1. Pd2IrO6 [No. 58]: r²SCAN shortest Ir–O bond length 1.93 Å, shortest Pd–O bond length 2.00 Å
2. TiNiIr2 [No. 123]: r²SCAN shortest Ni–Ir bond length 2.64 Å, shortest Ti–Ir bond length 2.64 Å
3. RbMnScTe3 [Cmcm]: r²SCAN+rVV10 shortest Mn–Te bond length 2.66 Å, shortest Sc–Te bond length 2.97 Å, shortest Rb–Te bond length 3.64 Å
4. LaMgZn5 [Pnma]: r²SCAN nearest-neighbour Zn–Zn distance 2.51 Å, shortest Mg–Zn bond length 2.87 Å, shortest La–Zn bond length 3.07 Å
5. Sc3PtAg2 [No. 123]: r²SCAN shortest Sc–Pt bond length 2.85 Å, shortest Sc–Ag bond length 2.94 Å
6. C9H10HoNO9 [No. 2]: r²SCAN+rVV10 shortest Ho–O bond length 2.24 Å
7. C6H6I2N2O [No. 2]: r²SCAN+rVV10 shortest H–N bond length 1.01 Å, shortest C–H bond length 1.08 Å, shortest C–O bond length 1.24 Å, shortest C–N bond length 1.33 Å, nearest-neighbour C–C distance 1.38 Å, shortest N–I bond length 2.38 Å
8. Y3CoSi3 [C2/m]: r²SCAN shortest Co–Si bond length 2.35 Å, nearest-neighbour Si–Si distance 2.49 Å, shortest Y–Si bond length 2.88 Å
9. Li5TaO5 [No. 15]: r²SCAN shortest Ta–O bond length 1.86 Å, shortest Li–O bond length 1.90 Å
10. Sn2O(PO4)2 [No. 62]: r²SCAN shortest P–O bond length 1.51 Å, shortest Sn–O bond length 1.99 Å
11. RbNi2S3 [No. 166]: r²SCAN shortest Ni–S bond length 2.19 Å, shortest Rb–Ni bond length 3.40 Å
12. BaCu(SeO4)2 [No. 2]: r²SCAN+U shortest Se–O bond length 1.63 Å, shortest Cu–O bond length 1.99 Å, shortest Ba–O bond length 2.90 Å
13. Zr2TiPd9 [No. 123]: r²SCAN nearest-neighbour Pd–Pd distance 2.76 Å, shortest Ti–Pd bond length 2.76 Å, shortest Zr–Pd bond length 2.81 Å
14. SrCaPd2Ga2 [No. 164]: r²SCAN shortest Pd–Ga bond length 2.52 Å, shortest Ca–Pd bond length 3.14 Å, shortest Sr–Ga bond length 3.38 Å
15. La8Ge3Se4S [No. 166]: r²SCAN+rVV10 shortest La–Ge bond length 3.02 Å, shortest La–S bond length 3.04 Å, shortest La–Se bond length 3.11 Å
16. PtAgAu2 [No. 8]: r²SCAN shortest Ag–Au bond length 2.84 Å, shortest Pt–Au bond length 2.84 Å
17. Y5ScZn4 [No. 47]: r²SCAN shortest Y–Zn bond length 3.06 Å, nearest-neighbour Sc–Sc distance 3.34 Å
18. Na5CaH7 [No. 63]: r²SCAN shortest Na–H bond length 2.22 Å, shortest Ca–H bond length 2.24 Å
19. Pt2AlSn [No. 11]: r²SCAN shortest Pt–Al bond length 2.55 Å, shortest Pt–Sn bond length 2.76 Å
20. Ca5Au4Bi [P4/mmm]: r²SCAN shortest Ca–Au bond length 3.13 Å, shortest Ca–Bi bond length 3.39 Å
21. CoNi3Ge4 [No. 6]: r²SCAN shortest Co–Ge bond length 2.30 Å, shortest Ni–Ge bond length 2.31 Å
22. CaGdCuTe3 [No. 63]: r²SCAN+rVV10 shortest Cu–Te bond length 2.62 Å, shortest Gd–Te bond length 3.07 Å, shortest Ca–Te bond length 3.22 Å
23. ScNb3C4 [Cmmm]: r²SCAN shortest Nb–C bond length 2.22 Å, shortest Sc–C bond length 2.27 Å
24. Ni2Pd5Au5 [No. 12]: r²SCAN shortest Ni–Au bond length 2.65 Å, shortest Ni–Pd bond length 2.66 Å, shortest Pd–Au bond length 2.73 Å, nearest-neighbour Pd–Pd distance 2.73 Å